First-principles data

Calculations on the lithium europium germanide LiEuGe2 (Pnma) with r²SCAN yield a position of the reflectivity dip of 620 nm and a reflectivity at the bottom of the spectral dip of 36 %. Calculations on the strontium magnesium bismuth iodide SrMgBiI (R-3m) with r²SCAN+rVV10 yield a nearest-neighbour Mg–Bi distance of 2.93 Å and a nearest-neighbour Sr–I distance of 3.28 Å. Calculations on C10H10Br4Cl2N2O2U (P-1) with r²SCAN+rVV10 shifted to the HSE06 gap yield a principal refractive index at 589 nm (27° from a) of 1.68, an index of refraction at 44° to the b-axis for a wavelength of 589 nm of 1.85 and an index of refraction at 47° to the b-axis for a wavelength of 589 nm of 1.96. With r²SCAN, we obtain for CaCu3Ru4O12 (Im-3) an incompressibility of 238 GPa. Calculations on MgGa2VO6 (P1) with r²SCAN+U yield a pressure derivative of the band gap of -9.3 meV/GPa, a calculated dE_g/d ln V of 1.85 eV, a calculated direct-gap volume deformation potential aV of 1.65 eV, a relative change in magnetic moment per unit volumetric strain, (dM/M)/(dV/V) of 0.39 and an incompressibility K of 198 GPa. With r²SCAN, we obtain for the scandium zirconium bismuth arsenide Sc2Zr2BiAs (I4mm) a worst-axis resistivity scaling figure of merit ρ0 × λ of 33.5 ×10⁻¹⁶ Ω m². With r²SCAN, we obtain for InTa2F11 (Ibam) a nearest-neighbour Ta–F distance of 1.89 Å and a nearest-neighbour In–F distance of 2.73 Å. Calculations on intermetallic Sc6Ru5Cu (Immm) with r²SCAN yield a density of states at the Fermi energy of 0.55 per eV per atom. With r²SCAN+rVV10, we obtain for the cesium thulium neptunium selenide Cs2TmNpSe4 (P2/m) a nearest-neighbour Tm–Se distance of 2.85 Å, a nearest-neighbour Np–Se distance of 2.94 Å and a nearest-neighbour Cs–Se distance of 3.54 Å. Calculations on intermetallic YTiAl4 (F-43m) with r²SCAN yield a CIE L* of 81, a color coordinate a* of -1, a CIELAB yellow-blue coordinate b* of 2 and a metric chroma C*ab of 2. With r²SCAN, we obtain for Sn4As3P (P4/mmm) a Fermi-level DOS projected onto Sn 5s orbitals (per eV per Sn atom) of 0.14, a Fermi-level DOS projected onto Sn 5p orbitals (per eV per Sn atom) of 0.21, a Fermi-level DOS projected onto As 4s orbitals (per eV per As atom) of 0.026, a Fermi-level DOS projected onto As 4p orbitals (per eV per As atom) of 0.26 and a Fermi-level DOS projected onto P 3p orbitals (per eV per P atom) of 0.30. Calculations on intermetallic Ta3V2W4 (P-3m1) with r²SCAN yield a Re(ε) at 633 nm of -1.6 and an absorptive part ε2 of the complex permittivity for 633 nm light of 25. With r²SCAN, we obtain for the cesium palladium fluoride CsPd2F5 (Imma) a ⟨V_Bader⟩(Cs) of 34.7 Å^3, a ⟨V_Bader⟩(Pd) of 16.1 Å^3 and a ⟨V_Bader⟩(F) of 14.1 Å^3. Calculations on intermetallic Zr3Co2PdAl3 (P-62m) with r²SCAN yield a cell volume per atom of 16.5 Å^3/atom. With r²SCAN+U, we obtain for the magnesium nickel oxide MgNi2O4 (Cm) a hole effective mass at 3° from the normal to the ab plane of 1.2 m_e, a valence-band hole effective mass at an angle of 3° to a of 1.5 m_e and a b-axis hole mass mh,b of 4.1 m_e. Calculations on the calcium rhodium platinum phosphide Ca2RhPtP2 (Pmc2_1) with r²SCAN yield an absorptive part ε2 of the interband dielectric function averaged from 800 to 2500 nm of 11. Calculations on RbCr2F7 (P2/m) with HSE yield a calculated direct band gap of 5.17 eV. With r²SCAN with spin–orbit coupling, we obtain for the chromium iron cobalt germanide CrFe4Co10Ge5 (R-3m) a MAE/V of 0.037 MJ/m³, an anisotropy energy E_ani of 0.0036 meV per magnetic atom, a μ₀H_K of 0.066 T, a dimensionless magnetic hardness (κ) of 0.15, a theoretical limit of the magnetic energy product (BH)_max of 70 kJ/m³ and a magnetic polarization J (spin only) of 1.41 T. Calculations on intermetallic MgPdZn11 (C2/m) with r²SCAN yield a 4d-projected electron count per Pd site in the occupied bands of 9.6, a centroid of the occupied Pd 4d PDOS (EF = 0) of -3.87 eV, a 3d-projected electron count per Zn site in the occupied bands of 10 and a centroid of the occupied Zn 3d PDOS (EF = 0) of -7.92 eV. With r²SCAN+rVV10, we obtain for the barium cadmium telluride Ba2CdTe3 (Pnma) an electric field gradient Vzz at Cd of -1.30 ×10²¹ V/m² and an asymmetry parameter of the electric field gradient at Cd of 0.64. With r²SCAN shifted to the HSE06 gap, we obtain for the rubidium tin oxide Rb2SnO2 (P2_12_12_1) an index of refraction for a-polarized light (589 nm) of 1.98, a refractive index for 589 nm light polarised parallel to the b-axis of 2.07 and a refractive index along the c axis at 589 nm of 1.98. Calculations on PbHg2ZnF8 (P2/m) with r²SCAN yield an effective electron mass at 5° to the a direction of 0.98 m_e, an electron effective mass me* along the b direction of 2.0 m_e and an electron effective mass along a direction 5° from the reciprocal axis c* of 2.7 m_e. With r²SCAN, we obtain for Co3IrGa4 (I4/mmm) a CIE L* of 75, a color coordinate a* of -1, a CIELAB yellow-blue coordinate b* of 5 and a metric chroma C*ab of 5. With r²SCAN, we obtain for the yttrium gold aluminum silicide Y2Au5Al8Si2 (Cmmm) an unscreened intraband plasma energy of 4.86 eV, a minimum unscreened ħω_p over polarizations of 3.24 eV, an energy of the lowest plasmon mode of 15.35 eV, a plasmonic figure of merit −ε′/ε″ at 633 nm of 0.54, a percentage of solar radiation absorbed by an opaque slab of 37 % and a daylight transmittance of a 10 nm film of 43 %. Calculations on the lanthanum yttrium carbide LaYC (P3m1) with r²SCAN+rVV10 yield a heat of formation of -0.28 eV/atom. Calculations on Mn(PO4)F (P21/c) with r²SCAN+U yield an electron effective mass me* along the b direction of 1.4 m_e, an electron effective mass along a direction 6° from the reciprocal axis c* of 6.6 m_e and an effective electron mass at 6° to the a direction of 17 m_e. With r²SCAN+rVV10, we obtain for the lanthanum yttrium telluride LaY3Te6 (P2_1/m) an energy offset between the first and second valence bands of 0.34 eV. With r²SCAN, we obtain for intermetallic SrPd2Zn3 (P6/mmm) an electric field gradient Vzz at Sr of 11.6 ×10²¹ V/m², an asymmetry parameter of the electric field gradient at Sr of 0.00, a Sr quadrupolar coupling constant CQ (absolute value) of 85.8 MHz, a highest nuclear quadrupole resonance frequency of strontium of 14.3 MHz, an electric field gradient Vzz at Pd of 1.19 ×10²¹ V/m² and an asymmetry parameter of the electric field gradient at Pd of 0.00. Calculations on Mg2ZnAl (Amm2) with r²SCAN yield a CIE L* of 93, a color coordinate a* of -1, a CIELAB yellow-blue coordinate b* of 0.00 and a metric chroma C*ab of 1. With r²SCAN+rVV10, we obtain for Cs2HBr (R3m) a heat of formation of -1.13 eV/atom. With r²SCAN, we obtain for the platinum indium germanide Pt2InGe (Pmmn) an electric field gradient Vzz at In of 7.13 ×10²¹ V/m², an asymmetry parameter of the electric field gradient at In of 0.85, an In quadrupolar coupling constant CQ (absolute value) of 133 MHz, a highest nuclear quadrupole resonance frequency of indium of 20.8 MHz, an electric field gradient Vzz at Ge of -2.73 ×10²¹ V/m² and an asymmetry parameter of the electric field gradient at Ge of 0.21. Calculations on intermetallic Ca3Rh (P6_3/m) with r²SCAN yield an absorptive part of the interband relative permittivity at 0.5 eV of 56, an absorptive part of the interband relative permittivity at 0.75 eV of 59, an absorptive part of the interband relative permittivity at 1 eV of 35, an absorptive part of the interband relative permittivity at 1.25 eV of 20, an absorptive part of the interband relative permittivity at 1.5 eV of 16 and an absorptive part of the interband relative permittivity at 2 eV of 9.7.